DFT results

[r2SCAN meta-GGA] LaFe2B6 (Immm): shear modulus = 173 GPa, Young's modulus = 400 GPa, Poisson ratio (ν) = 0.16, density ρ = 6.17 g/cm³, hydrostatic bulk modulus = 191 GPa, universal anisotropy factor A_U = 0.22